Computed values

Within rVV10, RhCuAl$_4$ [No. 12] is found to have a theoretical band gap of 0.00 eV.

Within HSE, Al5N2As2Sb [R3m] is found to have a theoretical band gap of 0.00 eV.

Within DD-r²SCANH, YIn$_3$B$_4$O$_{12}$ [No. 155] (under 16 GPa pressure) is found to have a theoretical band gap of 7.39 eV.

Ga$_2$B$_2$As$_3$Sb [No. 156] ((10$\bar{1}$0) biaxial strain, ε = +1%) was studied in r²SCAN, where its theoretical band gap equals 0.00 eV.

HfSn$_3$S$_6$Se$_2$ [No. 156] was studied in HSE, where its theoretical band gap equals 1.13 eV.

Within evGW0@r²SCAN, LiN$_3$ [No. 166] is found to have a theoretical band gap of 7.56 eV.

Within r²SCAN-L, NaGaCl$_3$Br [No. 8] (-1.2% uniaxial deformation along [010]) is found to have a theoretical band gap of 4.23 eV.

Within MGGAC, Al$_2$SSe$_2$ [No. 109] (-3.6% uniaxial deformation along [110]) is found to have a theoretical band gap of 3.74 eV.